ruthenium (Ru) (No. 225), in tension along [221], other stresses relaxed; PBEsol (remark: the same calculation in r2SCAN missed its lab check; in r2SCAN an instability sets in before the peak); ideal tensile strength (first peak of the true stress): 44.5 GPa
Σ = 5 (210) symmetric tilt boundary about [001] in fcc copper decorated with substitutional magnesium, one Mg atom per 0.14 nm² of boundary, pulled along its normal at 0 K with the lateral lattice held, 30-site bicrystal 3.6 Å across at its narrowest with boundaries 12 Å apart; r2SCAN (remark: not checked against measurements; usually a few % past an instability); ideal tensile strength (the highest normal stress): 13.1 GPa